Calculated properties

crystal  symmetry  case  theory  result
tetragonal Pt5Ni4Co  P4/mmm, tetragonal  -  EAM (force field)  Hill shear modulus 58.71 GPa; polycrystalline Young's modulus (Hill) 161.6 GPa; elastic stiffness coefficient c11 309.4 GPa; elastic stiffness coefficient c12 156.8 GPa; elastic stiffness coefficient c13 198.2 GPa; elastic stiffness coefficient c33 242.4 GPa
HfZrV6Ge4  Amm2  -  MS-B86bl  DOS within ~0.4 eV of EF 0.503 states/eV per atom
monoclinic MnSnSe4  P2/m, monoclinic  UUDD spin arrangement  HISS  magnetic moment 0.00 μB per atom
tetragonal Fe7Si  I4/mmm, tetragonal  -  DFT-LDA  softest optical mode frequency at q = 0 (negative if unstable) 184.9 cm⁻¹